Simulation summary

Q: What does r2SCAN on r2SCAN+rVV10 geometries give for a surface Cu atom (bonded to 9 Cu, and to Al of the adsorbate; level with the adsorbate-free surface's top heavy atom) beside intact adsorbed AlH3(NEtMe2) on Cu(111) (clean surface) (coverage 1.14 per nm²) (remark: at best metastable, as a reacted form is lower)?
A: The Bader atomic charge q(Cu) in the electronic ground state is -0.10 e and the net Bader charge of the core-ionized copper atom, core-hole charge included is 0.38 e.

Q: What does r2SCAN on r2SCAN+rVV10 geometries give for a surface Cu atom (bonded to O; 2.8 Å below the adsorbate-free surface's top heavy atom) beside reacted Si2Cl6 (split into Cl4Si2 (on Cu and O) and 2 × Cl (on Cu)) on bare Cu2O (111) substrate (coverage 0.81 per nm²) (remark: another termination may be more stable; the surface is metastable, as it has a lower form; other products may be lower; less sure, as electrons probably drifted into a level that the hole pulls down)?
A: The net Bader charge of the core-ionized copper atom, core-hole charge included is 0.77 e.